formula  space group  case  method  density of states within about 0.4 eV of the Fermi level [states/eV per atom]
Zr3TiSb2As2  P3m1  -  DFT-PBEsol  0.361
TiNb2TaC4  P4/mmm  -  rev-vdW-DF2  0.350
Mg-Pt compound MgPt8  I4/mmm, #139  point defect Ag_{Pt} (next to 1 Mg and 11 Pt), sublattice concentration 1/24  DFT-HSE06  0.707
Ti5Te4  I4/m  Zr substituting for Ti (7-fold site), 1 in 15  TPSS  0.891
K3ZnF6  P-1  -  DFT-r2SCAN  0.577
Hf-Co-Ga compound Hf3Co3Ga  Cmcm, #63  point defect Si_{Ga}, sublattice concentration 1/6  DFT-r2SCAN  0.771
Ta2VN3  P-6m2  -  DFT-HSE06  0.042
niobium hemicarbide (Nb2C)  P-3m1, #164  point defect Sb_{Nb}, sublattice concentration 1/18  DFT-PBEsol  0.426